Relaxed structures from a DFT study of Se on S's site in free-standing monolayer GeS (puckered)

They can include metastable forms and reference structures, such as a clean host or a free molecule. Learned potentials proposed many of the starting structures, and made any amorphous part.

A slab (Ge50S49Se, charge +2), relaxed in r2SCAN+rVV10:
100
Lattice="17.6653 0 0 0 23.0312 0 0 0 19" pbc="T T F"
Ge 13.965 0.099 8.003
S 15.905 21.471 7.955
Ge 3.596 0.066 8.098
Ge 0.059 18.264 8.107
Ge 7.053 22.99 8.089
Ge 10.483 23.008 8.057
Ge 3.547 4.649 8.184
Ge 17.532 4.568 8.193
Ge 7.086 4.679 8.192
Ge 10.565 4.661 8.202
Ge 3.591 18.285 8.172
Ge 7.102 18.319 8.213
S 1.725 3.005 8.295
Ge 14.154 4.503 8.272
Ge 10.644 18.414 8.291
Ge 14.191 18.407 8.278
Ge 0.088 0.024 8.391
S 5.313 3.042 8.388
S 8.811 3.032 8.45
S 12.309 2.987 8.442
Ge 3.503 9.1 8.382
Ge 7.009 9.115 8.406
Ge 17.655 9.127 8.388
Ge 10.607 9.167 8.371
Ge 14.114 9.172 8.369
Ge 0 13.697 8.364
Ge 3.536 13.717 8.37
Ge 7.089 13.728 8.378
Ge 10.618 13.72 8.391
Ge 14.143 13.711 8.392
S 1.84 21.442 8.379
S 8.794 21.359 8.428
S 12.319 21.433 8.362
S 5.272 21.434 8.472
S 15.905 2.8 8.564
S 12.367 7.53 8.637
S 15.865 7.543 8.645
S 8.816 7.558 8.643
S 1.778 16.72 8.576
S 5.344 16.695 8.566
S 8.906 16.783 8.635
S 15.914 16.804 8.632
S 5.238 7.443 8.697
S 1.743 7.478 8.673
S 1.767 12.114 8.709
S 5.31 12.137 8.724
S 8.85 12.116 8.729
S 12.377 12.123 8.733
S 15.9 12.105 8.713
S 12.465 16.882 8.745
Ge 16.101 20.802 10.081
S 13.954 0.611 10.359
S 7.045 0.685 10.388
S 10.509 0.654 10.377
S 3.488 0.888 10.411
S 0.057 19.275 10.407
S 10.579 5.212 10.549
S 17.59 5.158 10.528
S 3.581 19.057 10.451
S 7.079 19.114 10.499
Ge 1.93 2.668 10.592
S 3.417 4.973 10.6
S 14.112 5.144 10.586
S 7.063 5.207 10.566
S 10.659 19.234 10.554
S 14.318 19.547 10.622
Ge 8.788 2.286 10.744
Ge 12.23 2.264 10.726
Ge 5.388 2.366 10.705
S 3.522 9.791 10.685
S 7.043 9.78 10.714
S 10.602 9.789 10.699
S 14.126 9.798 10.699
S 17.662 9.782 10.702
S 0.009 14.463 10.664
S 3.538 14.488 10.664
S 7.102 14.494 10.667
S 10.641 14.502 10.686
S 14.17 14.469 10.697
Ge 1.96 20.79 10.693
Ge 12.292 21.011 10.73
Ge 15.756 2.061 10.833
Ge 5.316 20.696 10.788
Ge 8.802 20.771 10.778
Ge 1.7 6.711 10.942
Ge 8.835 6.831 10.935
Ge 12.358 6.787 10.923
Ge 15.846 6.783 10.921
Ge 1.773 16.075 10.926
Ge 5.325 16.101 10.912
Ge 5.255 6.7 10.956
Ge 1.761 11.399 11.016
Ge 5.283 11.406 11.023
Ge 8.829 11.389 11.03
Ge 12.365 11.403 11.04
Ge 15.899 11.395 11.025
Ge 8.863 16.114 10.961
Ge 12.414 16.067 11.045
Ge 15.931 16.065 10.97
Se 17.154 22.809 10.951

A slab (Ge50S49Se, charge +2), relaxed in r2SCAN+rVV10:
100
Lattice="17.6653 0 0 0 23.0312 0 0 0 19" pbc="T T F"
Ge 0.001 9.144 8.142
Ge 3.528 9.148 8.137
Ge 14.139 9.147 8.137
Ge 7.065 9.156 8.127
Ge 10.601 9.156 8.127
Ge 0.001 13.759 8.125
Ge 3.53 13.758 8.121
Ge 7.065 13.757 8.114
Ge 10.602 13.757 8.114
Ge 14.136 13.758 8.12
Ge 3.535 18.37 8.147
Ge 7.066 18.367 8.137
Ge 10.6 18.367 8.136
Ge 14.131 18.37 8.147
Ge 0.001 4.533 8.211
Ge 3.53 4.541 8.18
Ge 14.137 4.541 8.179
Ge 7.067 4.553 8.162
Ge 10.599 4.553 8.162
Ge 0.001 18.377 8.157
Ge 0.001 22.968 8.235
Ge 3.535 22.985 8.204
Ge 7.068 22.973 8.17
Ge 10.598 22.973 8.17
Ge 14.131 22.986 8.204
S 5.305 2.962 8.518
S 8.833 2.964 8.505
S 12.361 2.962 8.518
S 1.765 7.554 8.494
S 5.3 7.565 8.478
S 8.833 7.569 8.474
S 12.366 7.565 8.478
S 15.902 7.554 8.494
S 1.765 12.166 8.462
S 5.297 12.167 8.455
S 8.833 12.167 8.451
S 12.37 12.167 8.455
S 15.901 12.166 8.462
S 1.765 16.781 8.475
S 5.301 16.772 8.463
S 8.833 16.773 8.46
S 12.366 16.772 8.463
S 15.902 16.781 8.474
S 1.776 21.382 8.534
S 5.299 21.386 8.513
S 8.833 21.377 8.495
S 12.367 21.386 8.513
S 15.891 21.382 8.534
S 1.771 2.949 8.566
S 15.895 2.949 8.566
S 0.001 9.872 10.442
S 3.534 9.873 10.437
S 7.067 9.877 10.429
S 10.6 9.877 10.429
S 14.133 9.873 10.437
S 0.001 14.468 10.431
S 3.534 14.468 10.427
S 7.067 14.464 10.42
S 10.599 14.464 10.42
S 14.133 14.468 10.427
S 7.07 19.059 10.448
S 10.596 19.059 10.448
S 7.081 0.648 10.476
S 10.586 0.648 10.476
S 3.569 0.663 10.513
S 14.098 0.663 10.513
S 0.001 5.272 10.503
S 3.543 5.285 10.475
S 7.07 5.282 10.462
S 10.596 5.282 10.462
S 14.123 5.285 10.474
S 0.001 19.064 10.473
S 3.545 19.05 10.46
S 14.121 19.05 10.459
Se 0.001 0.609 10.685
Ge 5.333 2.247 10.825
Ge 8.833 2.247 10.81
Ge 12.334 2.247 10.824
Ge 1.772 6.871 10.807
Ge 5.309 6.879 10.79
Ge 8.833 6.876 10.786
Ge 12.357 6.879 10.79
Ge 15.894 6.871 10.807
Ge 1.767 11.465 10.77
Ge 5.3 11.467 10.764
Ge 8.833 11.469 10.76
Ge 12.366 11.467 10.763
Ge 15.899 11.465 10.77
Ge 1.768 16.056 10.776
Ge 5.303 16.055 10.766
Ge 8.833 16.054 10.763
Ge 12.364 16.056 10.766
Ge 15.898 16.056 10.775
Ge 1.78 20.636 10.827
Ge 5.307 20.646 10.809
Ge 12.359 20.646 10.809
Ge 15.886 20.636 10.827
Ge 8.833 20.651 10.795
Ge 1.859 2.306 10.886
Ge 15.808 2.306 10.886

A slab (Ge50S49Se, charge +2), relaxed in r2SCAN+rVV10:
100
Lattice="17.6653 0 0 0 23.0312 0 0 0 19" pbc="T T F"
Ge 0.001 9.155 8.141
Ge 3.528 9.159 8.136
Ge 7.066 9.168 8.126
Ge 10.602 9.168 8.126
Ge 14.139 9.159 8.136
Ge 0.001 13.771 8.129
Ge 3.531 13.77 8.125
Ge 7.065 13.769 8.119
Ge 10.602 13.769 8.119
Ge 14.137 13.77 8.125
Ge 3.536 18.379 8.149
Ge 7.067 18.376 8.139
Ge 10.601 18.376 8.139
Ge 14.132 18.379 8.149
Ge 0.001 4.544 8.207
Ge 3.53 4.552 8.175
Ge 7.067 4.564 8.157
Ge 10.6 4.564 8.157
Ge 14.137 4.552 8.175
Ge 0.001 18.387 8.159
Ge 0.001 22.977 8.231
Ge 3.536 22.995 8.2
Ge 7.069 22.982 8.167
Ge 10.599 22.982 8.167
Ge 14.131 22.995 8.2
S 5.306 2.973 8.513
S 8.834 2.974 8.5
S 12.362 2.973 8.513
S 1.765 7.566 8.491
S 5.301 7.576 8.475
S 8.834 7.581 8.471
S 12.367 7.576 8.475
S 15.902 7.566 8.491
S 1.766 12.178 8.465
S 5.298 12.178 8.458
S 8.834 12.178 8.454
S 12.37 12.178 8.458
S 15.901 12.178 8.465
S 1.765 16.791 8.478
S 5.301 16.782 8.467
S 8.834 16.783 8.464
S 12.366 16.782 8.467
S 15.902 16.791 8.478
S 1.776 21.392 8.531
S 5.3 21.396 8.511
S 8.834 21.387 8.493
S 12.368 21.396 8.511
S 15.891 21.392 8.532
S 1.772 2.96 8.561
S 15.896 2.96 8.561
S 0.001 9.882 10.441
S 3.534 9.882 10.437
S 7.067 9.886 10.429
S 10.6 9.886 10.429
S 14.133 9.882 10.437
S 0.001 14.479 10.436
S 3.534 14.478 10.431
S 7.068 14.475 10.425
S 10.6 14.475 10.425
S 14.133 14.478 10.431
S 7.071 19.07 10.449
S 10.597 19.07 10.449
S 3.569 0.674 10.508
S 7.081 0.66 10.472
S 10.586 0.66 10.472
S 14.098 0.674 10.508
S 0.001 5.282 10.499
S 3.544 5.295 10.47
S 7.071 5.291 10.457
S 10.596 5.292 10.458
S 14.124 5.296 10.47
S 0.001 19.076 10.474
S 3.546 19.063 10.46
S 14.122 19.062 10.461
Se 0.001 0.62 10.681
Ge 5.333 2.259 10.82
Ge 8.834 2.259 10.805
Ge 12.335 2.259 10.82
Ge 1.773 6.881 10.804
Ge 5.31 6.888 10.786
Ge 8.834 6.886 10.782
Ge 12.357 6.889 10.787
Ge 15.895 6.881 10.804
Ge 1.768 11.474 10.772
Ge 5.3 11.476 10.765
Ge 8.834 11.478 10.762
Ge 12.367 11.476 10.765
Ge 15.9 11.474 10.772
Ge 1.769 16.067 10.78
Ge 5.303 16.066 10.77
Ge 8.834 16.065 10.767
Ge 12.364 16.067 10.77
Ge 15.899 16.067 10.78
Ge 1.781 20.649 10.826
Ge 15.887 20.649 10.826
Ge 5.308 20.658 10.808
Ge 8.834 20.663 10.795
Ge 12.36 20.658 10.808
Ge 1.859 2.317 10.881
Ge 15.808 2.317 10.881

A slab (Ge50S49Se, charge +2, net moment 2 μB), relaxed in r2SCAN+rVV10:
100
Lattice="17.6653 0 0 0 23.0312 0 0 0 19" pbc="T T F"
Ge 0.183 22.69 7.544
Ge 3.64 22.677 7.734
Ge 7.112 22.93 8.019
S 1.701 3.158 8.135
Ge 7.054 4.629 8.134
Ge 3.538 4.73 8.131
Ge 17.582 4.749 8.124
Ge 3.58 18.258 8.137
S 1.839 21.075 8.089
Ge 10.653 0 8.18
Ge 10.55 4.598 8.173
Ge 14.068 4.581 8.16
Ge 7.128 18.317 8.218
Ge 17.645 18.27 8.159
Ge 14.228 0.103 8.27
S 5.236 3.042 8.278
Ge 10.589 9.148 8.314
Ge 3.526 9.198 8.261
Ge 7.059 9.175 8.279
Ge 14.095 9.19 8.31
Ge 17.637 9.209 8.284
Ge 3.547 13.744 8.279
Ge 7.099 13.748 8.314
Ge 10.615 13.747 8.334
Ge 14.121 13.741 8.329
Ge 17.659 13.74 8.291
Ge 10.656 18.376 8.277
Ge 14.177 18.359 8.265
S 5.41 21.227 8.318
S 8.785 2.983 8.429
S 15.932 2.964 8.424
S 12.322 2.974 8.486
S 1.745 7.596 8.548
S 1.775 16.715 8.533
S 8.904 21.4 8.481
S 12.36 7.533 8.598
S 5.28 7.577 8.567
S 8.811 7.553 8.59
S 15.868 7.596 8.588
S 15.89 12.145 8.639
S 1.771 12.152 8.617
S 5.321 12.159 8.628
S 5.361 16.716 8.582
S 15.885 16.706 8.6
S 8.906 16.768 8.635
S 12.485 21.507 8.584
S 16.05 21.608 8.648
S 8.854 12.144 8.658
S 12.361 12.138 8.668
S 12.411 16.793 8.657
Ge 1.23 1.246 9.36
S 3.356 0.539 9.983
S 6.919 0.679 10.294
S 0.046 19.066 10.437
S 3.549 19.094 10.409
S 10.538 0.717 10.478
Ge 5.072 2.248 10.523
S 3.492 5.213 10.469
S 7.008 5.196 10.477
S 10.553 5.212 10.506
S 14.142 5.172 10.488
S 17.651 5.246 10.467
S 7.102 19.118 10.495
S 14.222 19.176 10.549
Ge 1.787 20.702 10.494
S 14.134 0.846 10.619
S 3.53 9.846 10.583
S 7.056 9.83 10.6
S 10.593 9.803 10.632
S 14.122 9.833 10.629
S 17.663 9.844 10.605
S 14.143 14.449 10.637
S 0.018 14.456 10.593
S 3.55 14.468 10.578
S 7.097 14.469 10.618
S 10.626 14.473 10.638
S 10.658 19.18 10.557
Ge 8.688 2.273 10.729
Ge 15.773 2.499 10.668
Ge 5.314 20.708 10.681
Ge 12.233 2.383 10.821
Ge 1.754 6.844 10.835
Ge 8.852 20.751 10.807
Ge 5.259 6.806 10.854
Ge 8.771 6.798 10.875
Ge 12.34 6.784 10.877
Ge 15.89 6.829 10.867
Ge 1.768 11.449 10.923
Ge 5.298 11.439 10.93
Ge 15.892 11.441 10.945
Ge 1.782 16.069 10.87
Ge 5.322 16.064 10.904
Ge 8.863 16.072 10.949
Ge 15.916 16.05 10.922
Ge 16.036 20.705 10.908
Ge 12.443 20.761 10.882
Ge 8.831 11.412 10.955
Ge 12.351 11.422 10.969
Ge 12.396 16.064 10.967
Se 0.127 1.5 11.456

A slab (Ge50S49Se), relaxed in r2SCAN+rVV10:
100
Lattice="17.6653 0 0 0 23.0312 0 0 0 19" pbc="T T F"
Ge 7.068 9.154 8.144
Ge 10.603 9.154 8.144
Ge 0.003 13.758 8.149
Ge 3.533 13.757 8.145
Ge 7.067 13.756 8.14
Ge 10.603 13.756 8.14
Ge 14.138 13.757 8.145
Ge 0.003 4.527 8.223
Ge 3.532 4.537 8.19
Ge 7.069 4.548 8.174
Ge 10.602 4.548 8.173
Ge 14.139 4.537 8.19
Ge 0.003 9.141 8.158
Ge 3.529 9.144 8.153
Ge 14.142 9.144 8.153
Ge 0.003 18.374 8.18
Ge 3.538 18.365 8.169
Ge 7.068 18.361 8.159
Ge 10.602 18.361 8.159
Ge 14.133 18.365 8.169
Ge 3.538 22.98 8.216
Ge 7.07 22.966 8.182
Ge 10.6 22.966 8.182
Ge 14.133 22.98 8.217
Ge 0.003 22.969 8.266
S 1.768 12.149 8.448
S 5.299 12.149 8.442
S 8.835 12.149 8.439
S 12.372 12.149 8.443
S 15.903 12.149 8.449
S 1.773 2.927 8.544
S 5.308 2.941 8.496
S 8.836 2.942 8.482
S 12.363 2.941 8.494
S 15.897 2.927 8.543
S 1.766 7.534 8.473
S 5.303 7.546 8.456
S 8.835 7.55 8.453
S 12.368 7.546 8.456
S 15.905 7.534 8.473
S 1.767 16.761 8.465
S 5.303 16.751 8.453
S 8.835 16.753 8.452
S 12.367 16.751 8.453
S 15.903 16.762 8.465
S 1.777 21.362 8.513
S 5.301 21.365 8.493
S 8.835 21.356 8.476
S 12.37 21.365 8.493
S 15.894 21.362 8.513
S 7.069 9.855 10.444
S 10.602 9.855 10.444
S 3.536 14.448 10.448
S 7.069 14.444 10.443
S 10.601 14.444 10.443
S 14.135 14.448 10.449
S 3.571 0.643 10.522
S 7.083 0.628 10.484
S 10.588 0.629 10.484
S 14.1 0.643 10.522
S 0.003 5.25 10.512
S 3.546 5.264 10.482
S 7.073 5.261 10.47
S 10.599 5.26 10.47
S 14.125 5.264 10.482
S 0.003 9.851 10.454
S 3.536 9.851 10.45
S 14.135 9.851 10.451
S 0.003 14.448 10.452
S 0.003 19.049 10.49
S 3.548 19.033 10.476
S 7.072 19.042 10.466
S 10.598 19.042 10.466
S 14.123 19.033 10.477
Se 0.002 0.592 10.716
Ge 5.302 11.46 10.746
Ge 8.835 11.462 10.743
Ge 12.369 11.46 10.746
Ge 5.334 2.243 10.799
Ge 8.835 2.243 10.783
Ge 12.337 2.244 10.797
Ge 1.774 6.864 10.782
Ge 5.311 6.873 10.764
Ge 8.836 6.87 10.761
Ge 12.36 6.872 10.764
Ge 15.896 6.865 10.782
Ge 1.77 11.458 10.752
Ge 15.901 11.458 10.752
Ge 8.835 16.049 10.751
Ge 1.77 16.052 10.762
Ge 5.305 16.051 10.753
Ge 12.366 16.052 10.753
Ge 15.901 16.052 10.763
Ge 1.783 20.639 10.803
Ge 5.308 20.646 10.787
Ge 8.835 20.65 10.774
Ge 12.362 20.645 10.788
Ge 15.887 20.639 10.803
Ge 1.862 2.304 10.86
Ge 15.808 2.305 10.859

A slab (Ge50S49Se, charge +1, net moment 1 μB), relaxed in r2SCAN+rVV10:
100
Lattice="17.6653 0 0 0 23.0312 0 0 0 19" pbc="T T F"
Ge 0.199 22.736 7.529
Ge 3.649 22.686 7.63
Ge 7.11 22.936 7.92
Ge 3.577 18.255 7.995
Ge 17.652 18.29 8.05
S 1.837 21.09 7.991
Ge 7.072 4.614 8.1
Ge 3.493 4.685 8.138
Ge 3.54 13.744 8.142
Ge 7.126 18.305 8.055
Ge 10.648 18.385 8.128
Ge 14.18 18.386 8.138
Ge 10.647 23.025 8.079
Ge 14.217 0.126 8.221
S 5.231 3.033 8.223
S 1.67 3.106 8.159
Ge 14.125 4.518 8.222
Ge 10.611 4.554 8.172
Ge 17.516 4.67 8.209
Ge 3.512 9.14 8.172
Ge 7.046 9.127 8.172
Ge 10.563 9.153 8.185
Ge 14.102 9.179 8.207
Ge 17.64 9.17 8.195
Ge 14.123 13.744 8.192
Ge 17.657 13.738 8.164
Ge 7.087 13.76 8.164
Ge 10.614 13.759 8.187
S 5.415 21.213 8.168
S 8.89 21.384 8.327
S 8.808 2.963 8.381
S 1.767 16.716 8.387
S 5.35 16.699 8.406
S 12.464 21.471 8.403
S 12.357 2.93 8.538
S 5.268 7.523 8.496
S 8.808 7.525 8.499
S 1.735 7.552 8.509
S 12.336 7.56 8.489
S 15.871 7.581 8.524
S 1.765 12.149 8.478
S 12.363 12.141 8.511
S 15.89 12.143 8.502
S 5.312 12.158 8.472
S 8.845 12.158 8.494
S 8.906 16.747 8.457
S 15.889 16.729 8.463
S 12.42 16.808 8.503
S 16.059 21.587 8.497
S 15.923 2.932 8.646
Ge 1.235 1.201 9.405
S 3.398 0.482 9.885
S 6.929 0.64 10.21
S 0.052 19.073 10.328
S 3.56 19.065 10.27
S 7.099 19.077 10.335
S 10.529 0.62 10.399
S 7.014 5.171 10.436
S 3.546 14.469 10.437
S 10.648 19.163 10.405
S 14.225 19.206 10.418
Ge 1.815 20.68 10.389
Ge 5.086 2.202 10.454
S 3.487 5.193 10.462
S 10.562 5.221 10.479
S 14.087 5.295 10.499
S 17.639 5.267 10.525
S 7.049 9.841 10.472
S 10.576 9.84 10.495
S 3.53 9.856 10.471
S 14.114 9.854 10.519
S 17.662 9.862 10.502
S 0.014 14.463 10.462
S 7.091 14.474 10.466
S 10.628 14.48 10.489
S 14.142 14.459 10.495
Ge 5.33 20.68 10.528
S 14.146 0.655 10.554
Ge 8.841 20.726 10.648
Ge 8.721 2.215 10.663
Ge 1.785 16.071 10.724
Ge 5.321 16.076 10.733
Ge 12.42 20.792 10.698
Ge 12.305 2.195 10.837
Ge 1.756 6.847 10.811
Ge 5.267 6.789 10.791
Ge 8.776 6.796 10.793
Ge 12.304 6.873 10.791
Ge 15.867 6.888 10.832
Ge 8.815 11.447 10.795
Ge 1.771 11.463 10.787
Ge 5.298 11.457 10.776
Ge 12.339 11.451 10.817
Ge 15.888 11.459 10.812
Ge 8.858 16.087 10.772
Ge 12.391 16.08 10.809
Ge 15.912 16.058 10.78
Ge 16.04 20.732 10.75
Ge 15.717 2.519 11.014
Se 0.199 1.321 11.471

A slab (Ge50S49Se, charge +1, net moment 1 μB), relaxed in r2SCAN+rVV10:
100
Lattice="17.6653 0 0 0 23.0312 0 0 0 19" pbc="T T F"
Ge 0.002 9.14 8.146
Ge 3.525 9.143 8.135
Ge 14.143 9.144 8.134
Ge 7.064 9.154 8.114
Ge 10.604 9.154 8.114
Ge 0.001 13.762 8.132
Ge 3.528 13.762 8.122
Ge 7.063 13.76 8.107
Ge 10.603 13.76 8.107
Ge 14.139 13.763 8.122
Ge 7.065 18.371 8.138
Ge 10.601 18.371 8.139
Ge 0.002 4.53 8.233
Ge 3.528 4.538 8.195
Ge 14.141 4.538 8.194
Ge 7.066 4.552 8.166
Ge 10.603 4.552 8.165
Ge 0 18.385 8.178
Ge 3.533 18.374 8.159
Ge 14.133 18.375 8.16
Ge 3.533 22.987 8.222
Ge 7.067 22.973 8.176
Ge 10.601 22.976 8.181
Ge 14.135 22.988 8.227
Ge 0.001 22.976 8.276
S 8.834 7.56 8.442
S 1.765 12.161 8.447
S 5.295 12.161 8.43
S 8.833 12.162 8.42
S 12.371 12.162 8.43
S 15.902 12.161 8.447
S 5.299 16.767 8.447
S 8.833 16.769 8.439
S 12.367 16.768 8.447
S 5.305 2.952 8.513
S 8.834 2.955 8.493
S 12.363 2.953 8.515
S 1.764 7.542 8.485
S 15.904 7.542 8.484
S 5.3 7.554 8.454
S 12.369 7.554 8.454
S 1.763 16.778 8.471
S 15.903 16.778 8.47
S 1.772 21.378 8.545
S 5.297 21.38 8.507
S 8.835 21.371 8.483
S 12.37 21.382 8.513
S 15.892 21.378 8.543
S 1.772 2.937 8.574
S 15.898 2.938 8.574
S 0.001 9.865 10.442
S 3.536 9.864 10.432
S 7.068 9.868 10.413
S 10.599 9.868 10.414
S 14.131 9.864 10.431
S 0.001 14.459 10.438
S 3.536 14.459 10.427
S 7.068 14.455 10.412
S 10.598 14.455 10.413
S 14.131 14.46 10.427
S 7.071 19.052 10.449
S 7.082 0.642 10.479
S 10.582 0.642 10.485
S 3.573 0.656 10.529
S 14.095 0.656 10.533
S 0.001 5.267 10.52
S 3.548 5.281 10.485
S 7.074 5.279 10.461
S 10.595 5.279 10.46
S 14.121 5.28 10.484
S 3.548 19.042 10.47
S 10.593 19.049 10.45
S 14.118 19.04 10.471
S 0.001 19.055 10.493
Se 0 0.604 10.725
Ge 5.303 11.467 10.735
Ge 8.834 11.47 10.725
Ge 12.365 11.467 10.735
Ge 5.306 16.054 10.746
Ge 8.833 16.054 10.738
Ge 12.36 16.055 10.746
Ge 5.335 2.248 10.818
Ge 12.33 2.247 10.82
Ge 8.831 2.252 10.796
Ge 1.775 6.874 10.798
Ge 5.313 6.884 10.768
Ge 8.834 6.885 10.755
Ge 12.355 6.885 10.767
Ge 15.893 6.875 10.797
Ge 1.77 11.464 10.752
Ge 15.898 11.464 10.751
Ge 1.77 16.054 10.766
Ge 15.897 16.054 10.766
Ge 1.784 20.633 10.833
Ge 5.31 20.647 10.8
Ge 12.356 20.642 10.804
Ge 15.882 20.633 10.832
Ge 8.833 20.652 10.781
Ge 1.863 2.306 10.893
Ge 15.802 2.308 10.893

A slab (Ge50S49Se, charge +1, net moment 1 μB), relaxed in HSE06:
100
Lattice="17.7165 0 0 0 23.2662 0 0 0 19" pbc="T T F"
Ge 3.656 22.9 7.613
Ge 0.239 22.949 7.71
Ge 7.127 23.184 7.92
Ge 3.585 18.399 7.991
Ge 17.713 18.433 8.046
Ge 7.139 18.472 8.041
S 1.842 21.309 8.02
Ge 10.674 0.029 8.082
S 1.65 3.184 8.139
Ge 7.102 4.691 8.106
Ge 10.681 18.546 8.097
Ge 14.22 18.524 8.1
Ge 14.247 0.192 8.235
S 5.249 3.108 8.221
Ge 10.622 4.631 8.176
Ge 14.128 4.62 8.236
Ge 3.523 4.783 8.154
Ge 17.529 4.786 8.235
Ge 3.516 9.241 8.233
Ge 7.057 9.225 8.226
Ge 10.583 9.253 8.24
Ge 3.545 13.84 8.177
Ge 14.163 13.841 8.216
Ge 17.706 13.834 8.197
Ge 7.099 13.857 8.189
Ge 10.636 13.855 8.207
S 5.422 21.451 8.167
Ge 14.13 9.281 8.263
Ge 17.685 9.273 8.26
S 8.916 21.64 8.314
S 8.828 3.023 8.377
S 1.774 16.856 8.383
S 5.368 16.854 8.395
S 8.926 16.923 8.444
S 15.941 16.877 8.445
S 12.518 21.757 8.405
S 12.376 3.001 8.519
S 1.734 7.641 8.548
S 5.274 7.608 8.526
S 8.822 7.619 8.535
S 12.36 7.655 8.531
S 1.767 12.245 8.534
S 5.322 12.257 8.525
S 8.863 12.259 8.541
S 12.449 16.96 8.482
S 16.103 21.835 8.48
S 15.936 3.038 8.643
S 15.906 7.673 8.562
S 12.392 12.245 8.558
S 15.931 12.24 8.555
Ge 1.334 1.353 9.42
S 3.413 0.53 9.864
S 6.946 0.676 10.201
S 3.582 19.227 10.266
S 0.055 19.251 10.328
S 7.124 19.287 10.313
S 10.555 0.664 10.397
Ge 5.134 2.266 10.438
S 7.03 5.233 10.444
S 10.687 19.377 10.358
S 14.264 19.391 10.367
Ge 1.838 20.831 10.443
S 3.494 5.25 10.476
S 10.579 5.285 10.488
S 17.676 5.34 10.546
S 14.111 5.364 10.519
S 3.535 9.943 10.53
S 7.063 9.932 10.524
S 10.599 9.937 10.547
S 0.009 14.605 10.481
S 3.558 14.614 10.458
S 7.113 14.627 10.473
S 10.652 14.634 10.49
S 14.177 14.609 10.502
Ge 5.341 20.862 10.522
S 14.177 0.745 10.556
S 14.144 9.948 10.572
S 17.704 9.951 10.564
Ge 8.876 20.938 10.624
Ge 8.744 2.26 10.651
Ge 1.787 16.214 10.722
Ge 5.336 16.226 10.725
Ge 16.079 20.893 10.739
Ge 12.464 20.993 10.683
Ge 12.311 2.271 10.817
Ge 1.761 6.921 10.836
Ge 5.28 6.852 10.81
Ge 8.792 6.862 10.817
Ge 12.315 6.944 10.821
Ge 8.831 11.546 10.842
Ge 1.772 11.559 10.842
Ge 5.308 11.553 10.828
Ge 8.882 16.244 10.76
Ge 12.423 16.235 10.791
Ge 15.954 16.208 10.767
Ge 15.894 6.966 10.857
Ge 12.365 11.553 10.864
Ge 15.925 11.558 10.864
Ge 15.736 2.603 10.992
Se 0.155 1.284 11.387

A slab (Ge50S49Se, charge -1, net moment 1 μB), relaxed in r2SCAN+rVV10:
100
Lattice="17.6653 0 0 0 23.0312 0 0 0 19" pbc="T T F"
Ge 0 9.149 8.146
Ge 3.526 9.151 8.136
Ge 7.064 9.161 8.122
Ge 10.603 9.161 8.123
Ge 14.141 9.152 8.137
Ge 0.001 4.52 8.208
Ge 3.528 4.53 8.174
Ge 7.065 4.541 8.154
Ge 10.602 4.541 8.155
Ge 14.138 4.53 8.175
Ge 0.001 13.772 8.171
Ge 3.529 13.771 8.161
Ge 7.063 13.769 8.15
Ge 10.604 13.769 8.151
Ge 14.138 13.771 8.162
Ge 0.001 18.377 8.218
Ge 3.533 18.369 8.204
Ge 7.064 18.367 8.192
Ge 10.604 18.367 8.193
Ge 14.134 18.37 8.206
Ge 3.533 22.969 8.233
Ge 7.065 22.96 8.199
Ge 10.602 22.96 8.2
Ge 14.134 22.969 8.233
Ge 0 22.957 8.279
S 5.3 7.557 8.44
S 8.834 7.564 8.436
S 12.367 7.557 8.44
S 8.834 12.169 8.448
S 1.771 2.928 8.547
S 5.304 2.941 8.495
S 8.833 2.945 8.482
S 12.363 2.941 8.496
S 15.896 2.928 8.547
S 1.764 7.546 8.462
S 15.903 7.546 8.463
S 1.765 12.167 8.467
S 5.296 12.166 8.453
S 12.371 12.166 8.454
S 15.901 12.167 8.467
S 1.765 16.772 8.513
S 5.3 16.763 8.495
S 8.834 16.769 8.493
S 12.367 16.763 8.497
S 15.902 16.772 8.514
S 5.299 21.365 8.531
S 8.833 21.362 8.514
S 12.368 21.365 8.531
S 1.776 21.361 8.556
S 15.891 21.36 8.556
S 3.535 9.856 10.444
S 7.068 9.858 10.433
S 10.599 9.858 10.434
S 14.132 9.856 10.445
S 7.081 0.645 10.503
S 10.585 0.645 10.503
S 3.57 0.66 10.541
S 14.096 0.66 10.541
S 0.001 5.262 10.5
S 3.545 5.278 10.468
S 7.072 5.271 10.453
S 10.595 5.271 10.454
S 14.122 5.278 10.469
S 0.001 9.853 10.454
S 0.001 14.449 10.489
S 7.069 14.445 10.467
S 10.598 14.445 10.468
S 3.535 14.451 10.478
S 14.132 14.451 10.479
S 3.548 19.043 10.522
S 14.12 19.044 10.523
S 0.001 19.054 10.539
S 7.072 19.05 10.509
S 10.595 19.051 10.509
Se 0 0.605 10.733
Ge 5.334 2.257 10.813
Ge 8.833 2.256 10.797
Ge 12.332 2.257 10.814
Ge 1.772 6.869 10.779
Ge 5.313 6.879 10.756
Ge 8.833 6.876 10.752
Ge 12.354 6.879 10.757
Ge 15.894 6.869 10.78
Ge 1.768 11.452 10.772
Ge 5.303 11.456 10.759
Ge 8.833 11.457 10.754
Ge 12.364 11.456 10.76
Ge 15.899 11.452 10.772
Ge 1.769 16.046 10.815
Ge 5.307 16.046 10.799
Ge 8.833 16.043 10.796
Ge 12.361 16.046 10.801
Ge 15.898 16.046 10.816
Ge 5.31 20.65 10.836
Ge 8.833 20.655 10.823
Ge 12.357 20.651 10.836
Ge 1.861 2.311 10.877
Ge 15.805 2.312 10.878
Ge 1.782 20.639 10.858
Ge 15.887 20.641 10.858
